First-principles data

At the r²SCAN+rVV10 level, I4/mmm Ba3In2O6(001) on I4/mmm Ba2ZnN2(001) shows a W_sep of 1.55 J/m², a minimum interfacial distance of 2.46 angstrom and an interfacial dipole energy of 1.31 eV.

At the r²SCAN+rVV10 level, an orthorhombic ZnSiN2(100)/cubic Ca3BiN(100) stack shows a W_sep of 1.72 J/m², a minimum interfacial distance of 1.70 angstrom and an interfacial dipole energy of 0.941 eV.

At the r²SCAN+rVV10 level, a tetragonal Zr5Te4(100)/β-YSF(0001) stack (remark: this method failed a lab check: work of separation) shows a W_sep of 0.757 J/m².

At the r²SCAN+rVV10 level, a half-Heusler LiZnP(110)/tetragonal CuGaS2(101) stack shows a W_sep of 0.969 J/m², a minimum interfacial distance of 2.23 angstrom and an interfacial dipole energy of -0.968 eV.

At the r²SCAN+rVV10 level, a tetragonal BaSrTi2O6(100) [perovskite (110)]/pyrochlore La2Zr2O7(110) stack shows a W_sep of 0.742 J/m², a minimum interfacial distance of 2.08 angstrom and an interfacial dipole energy of 0.683 eV.

At the r²SCAN+rVV10 level, a B2 HoRh(110)/hexagonal CdS(11-20) stack (remark: this method failed a lab check: work of separation) shows a W_sep of 1.86 J/m².

At the r²SCAN+rVV10 level, a rhombohedral Bi2Se3(0001)/tetragonal Sr4As2O(001) stack shows a W_sep of 0.545 J/m², a minimum interfacial distance of 3.20 angstrom and an interfacial dipole energy of 1.10 eV.

According to r²SCAN+rVV10, a cuprite Cu2O(111)/hexagonal Ba4Ta2O9(0001) stack has a W_sep of 1.50 J/m², a minimum interfacial distance of 1.88 angstrom and an interfacial dipole energy of 3.16 eV.

At the r²SCAN+rVV10 level, an orthorhombic YF3(010)/cubic ZrO2(110) stack shows a W_sep of 1.19 J/m², a minimum interfacial distance of 2.05 angstrom and an interfacial dipole energy of 0.888 eV.

According to r²SCAN+rVV10, an orthorhombic Rb2PtS2(011)/cubic AlAs(110) stack has a W_sep of 0.261 J/m², a minimum interfacial distance of 3.38 angstrom and an interfacial dipole energy of -1.34 eV.

At the r²SCAN+rVV10 level, a hexagonal YCuO2(10-10)/orthorhombic Li2PdO2(001) stack shows a W_sep of 0.708 J/m², a minimum interfacial distance of 1.90 angstrom and an interfacial dipole energy of 1.16 eV.

At the r²SCAN+rVV10 level, a tetragonal MoO2(100)/antifluorite Li2O(111) stack, lattice match 2 (remark: this method failed a lab check: work of separation) shows a W_sep of 0.538 J/m².

According to r²SCAN+rVV10, a tetragonal PrOBr(001)/c-BN(100) stack has a W_sep of 0.277 J/m², a minimum interfacial distance of 3.05 angstrom and an interfacial dipole energy of -0.192 eV.

According to r²SCAN+rVV10, a tetragonal Ta2Ni(110)/hexagonal Na3P(0001) stack, lattice match 2 (remark: this method failed a lab check: work of separation) has a W_sep of 2.08 J/m².

According to r²SCAN+rVV10, a cubic FeCo(110)/cubic ZnSe(110) stack (remark: this method failed a lab check: work of separation) has a W_sep of 1.77 J/m².

According to r²SCAN+rVV10, a trirutile MgSb2O6(100)/cubic BaS(100) stack has a W_sep of 0.939 J/m², a minimum interfacial distance of 2.48 angstrom and an interfacial dipole energy of 3.21 eV.

At the r²SCAN+rVV10 level, P6/mmm YSi2(11-20) on Fmmm Cs2P3(111) (remark: this method failed a lab check: work of separation) shows a W_sep of 0.433 J/m².

At the r²SCAN+rVV10 level, I41/amd Sn(100) on Pm-3m MgPd(110), fit 2 shows a W_sep of 1.71 J/m², a minimum interfacial distance of 2.76 angstrom and a contact potential difference Φ(Sn) − Φ(MgPd) of -0.151 eV.

According to r²SCAN+rVV10, a fcc Cu(110)/hexagonal GaS(0001) stack (remark: this method failed a lab check: work of separation) has a W_sep of 0.693 J/m².

At the r²SCAN+rVV10 level, P42/n Ag4SiO4(110) on P212121 Ag2SiO3(010) shows a W_sep of 1.22 J/m², a minimum interfacial distance of 2.15 angstrom and an interfacial dipole energy of -1.21 eV.

At the r²SCAN+rVV10 level, a SnSe(010) (Cmcm)/cubic BaZrO3(100) stack, lattice match 2 shows a W_sep of 0.576 J/m², a minimum interfacial distance of 2.17 angstrom and an interfacial dipole energy of 0.622 eV.

According to r²SCAN+rVV10, a fcc Al(100)/α-Ge3N4(10-10) stack (remark: this method failed a lab check: work of separation) has a W_sep of 2.66 J/m².

According to r²SCAN+rVV10, a CsCl-type NdZn(110)/orthorhombic YBO3(100) stack (remark: this method failed a lab check: work of separation) has a W_sep of 1.60 J/m².

According to r²SCAN+rVV10, an orthorhombic SrNbO3(010)/L12 NbRh3(100) stack has a W_sep of 3.76 J/m², a minimum interfacial distance of 2.09 angstrom and a contact potential difference Φ(SrNbO3) − Φ(NbRh3) of -3.05 eV.